First-principles data

CrIrSc$_{2}$O$_{8}$ [#65], V$_{\mathrm{O}}^{0}$ (next to 1 Ir and 2 Sc), 24-atom supercell / HSE (remark: doubtful) / total spin magnetic moment of the cell 4 μ_B / largest local spin magnetic moment μ$_{spin}$ 2.057 μ_B
HMnCl$_{3}$ [#2] / r²SCAN+rVV10 (remark: not the ground state) / cell volume per atom 20.5 Å3/atom
Ga5P3Sb2 [Imm2], (100) surface, 8.1 Å film / GGA-PBEsol / VBM depth below vacuum 5.00 eV
Mg$_{2}$SiO$_{4}$ [#36], Sc$_{\mathrm{Mg}}$ (4-fold site), sublattice concentration 1/12 / r²SCAN / theoretical largest gap near E$_{F}$ 5.545 eV / theoretical highest occupied to lowest unoccupied eigenvalue gap 0.000 eV [measured: undoped Mg2SiO4 (forsterite, Pnma): band gap = 7.8 eV]
ScSbSeTe$_{2}$ [#12], isolated sheet, N = 2 layers / HSE06+D3 / m$_{e}$* 0.38 mₑ
BiRuMnP$_{3}$ [#6] / r²SCAN / mean nearest-neighbour (NN) distance of phosphorus for a coordination number of 4 2.374 angstrom / mean nearest-neighbour (NN) distance of bismuth for a coordination number of 4 2.670 angstrom
Ge3Si5 [P-4m2], neutral Si vacancy (next to 2 Ge and 2 Si), 32-atom cell / HSE / theoretical highest occupied to lowest unoccupied eigenvalue gap 0.000 eV
ordered Hg$_{0.25}$Zn$_{0.75}$Se [#156], V$_{\mathrm{Se}}^{0}$ (site 3 of 4), 32-atom supercell / HSE / theoretical largest gap near E$_{F}$ 1.491 eV / theoretical highest occupied to lowest unoccupied eigenvalue gap 1.491 eV
GaCoRuV [#216] / MACE-MPA-0 (machine-learned potential) / cell volume per atom 12.8 Å3/atom
Sn$_{2}$BaTe$_{3}$ [#164] / PET-OMat-S (machine-learned potential) / polycrystalline shear modulus in the Voigt-Reuss-Hill approximation 19.57 GPa / VRH Young's modulus 49.41 GPa / C$_{11}$ 58.24 GPa / C$_{12}$ 16.46 GPa / C$_{13}$ 27.69 GPa / C$_{33}$ 52.12 GPa
SrSeO$_{3}$(100) [#11], 16.9 Å thick film / r²SCAN / VBM depth below vacuum 5.32 eV
AlGeP [#156] / HSEsol / theoretical E$_{gap}$ 1.23 eV
WZn$_{2}$MgO$_{6}$ [#146], V$_{\mathrm{W}}^{0}$, 40-atom supercell / TASK / total spin magnetic moment of the cell 5.995 μ_B / largest local spin magnetic moment μ$_{spin}$ 0.754 μ_B
Ga$_{3}$Sr$_{3}$Si$_{2}$SbO$_{14}$ [#150], In$_{\mathrm{Ga}}$, sublattice concentration 1/6 / r²SCAN+rVV10 / substitution energy E$_{sub}$ 1.22 eV
Zr7TaAu2C4As2 [Cm], far pair / OFR2 / density of states N(E) averaged over approximately E$_{F}$ ± 0.4 eV 0.527 states/eV per atom
W3MoO8 [Cm] / MS-PBEl / density of states N(E) averaged over approximately E$_{F}$ ± 0.4 eV 0.196 states/eV per atom